Simulation summary

We ran LDA on a neutral Ge vacancy defect (site 9 of 15) in SiGe<sub>15</sub> in P3m1 (48 atoms/cell) (remark: doubtful) and found that its net spin moment of the cell is 0.166 μB and its largest spin moment on one atom is 0.035 μB. When a neutral Sc vacancy defect in ScInAl<sub>2</sub>O<sub>6</sub> in R3 (40 atoms/cell) is calculated with PBEsol, the net spin moment of the cell is 3 μB and the largest spin moment on one atom is 0.389 μB. When a neutral N antisite on the Br site in ZnN<sub>4</sub>H<sub>8</sub>Br<sub>2</sub> in C2/m (30 atoms/cell) is calculated with r2SCAN, the net spin moment of the cell is 1.999 μB. We ran LDA on Be substituting for Al (site 2 of 2) in Ga4Al2SbAs5 in P3m1 (25% Be) (remark: doubtful) and found that its net spin moment of the cell is 0.005 μB and its largest spin moment on one atom is 0.001 μB. We ran r2SCAN on neutral interstitial P in GaPO<sub>4</sub> in I-4 (30 atoms/cell) and found that its net spin moment of the cell is 1 μB and its largest spin moment on one atom is 0.267 μB. We ran PBEsol on a neutral Mo vacancy in a sheet of MoSe2 (36-atom cell) (remark: doubtful: the moment doesn't fit the electron count, so bands are partly filled on this k-mesh) and found that its net spin moment of the cell is 2.489 μB and its largest spin moment on one atom is 0.114 μB. When a neutral Sn vacancy defect (site 1 of 2) in SnGeSiN<sub>4</sub> in Pm (28 atoms/cell) is calculated with LDA, the net spin moment of the cell is 3.999 μB and the largest spin moment on one atom is 0.799 μB. We ran PBEsol on Ti incorporated on the Sc sublattice (site 1 of 2) in YSc<sub>2</sub>InN<sub>4</sub> in P4mm (sublattice concentration 1/8) (remark: doubtful) and found that its net spin moment of the cell is 0.474 μB and its largest spin moment on one atom is 0.163 μB. We ran WC on a neutral Li interstitial in LiCrSSe in R3m (28-atom cell) and found that its net spin moment of the cell is 21.96 μB and its largest spin moment on one atom is 2.880 μB. When Hf substituting for Ga in In3GaSb4 in P-43m (1 in 4) is calculated with PBEsol (remark: doubtful: the moment doesn't fit the electron count, so bands are partly filled on this k-mesh), the net spin moment of the cell is 0.581 μB and the largest spin moment on one atom is 0.193 μB. When Cu incorporated on the Hf sublattice (site 1 of 2) in Hf<sub>3</sub>ZrO<sub>8</sub> in I-42m (sublattice concentration 1/6) is calculated with r2SCAN, the net spin moment of the cell is 1 μB and the largest spin moment on one atom is 0.379 μB. We ran PBE+D3 on a neutral Zn vacancy defect in Zn<sub>2</sub>SSe in P-4m2 (32 atoms/cell) (remark: doubtful: the moment doesn't fit the electron count, so bands are partly filled on this k-mesh) and found that its net spin moment of the cell is 0.886 μB and its largest spin moment on one atom is 0.208 μB.